We ran LDA on r2SCAN+rVV10 geometries on a slab model of the antipolar orthorhombic Pbca Hf0.5Zr0.5O2 (001) surface (free-standing, 6 cation layers) (hkl for a 10.0 × 5.2 × 5.1 Å cell, Hf/Zr planes alternating, 2 × (O → 2 F) per face per 53 Å²) (remark: not checked against measurements; the bare film is only metastable) and found that its reaction energy ΔEr of the pristine film with HF, releasing H2O, per O replaced by 2 F (negative if favourable) is -3.136 eV.
When a substrate-free ZrO2 film 6 cation layers thick, cut parallel to the (110) plane of the tetragonal P42/nmc crystal (1 O removed from each face of the 26 Å² slab cell with 2 Cl added for each one, indexed using cell edges of 3.6, 3.6 and 5.2 Å) is calculated with r2SCAN+rVV10 (remark: not checked against measurements; the bare film is only metastable; it may have no barrier to the lower form; only metastable), the reaction energy ΔEr of the pristine film with HCl, releasing H2O, per O replaced by 2 Cl (negative if favourable) is -1.535 eV and the ionisation energy minus that of the adsorbate-free film (taken from the bulk valence band edge, mean of both sides) is 0.92 eV.
We ran one-shot HSE06 on r2SCAN+rVV10 orbitals and geometries on a free-standing (011) slab of polar orthorhombic (Pca21) HfO2 with 8 cation layers (polar axis ∥ c, surface O-to-F exchange (2 F per O) at a coverage of 2 exchanged O per 37 Å² on each face) (remark: not checked against measurements; includes the effect of the field from its faces' net charge; the bare film is only metastable) and found that its reaction energy ΔEr of the pristine film with HF, releasing H2O, per O replaced by 2 F (negative if favourable) is -2.320 eV.